First-principles data

Q: What does r2SCAN give for V_Ga near the SiO2/GaN interface on the polar faces of GaN (at a depth of 3.3 Å in GaN, measured from interface 1 between its Ga face (0001) and SiO2) (remark: one site in one model; a metastable level in HSE06; the defect moves or rebonds away from this site; a broken-symmetry spin state; the same calculation in HSE06 missed its lab check)?
A: The +2/+1 CTL relative to the GaN VBM is 0.16 eV.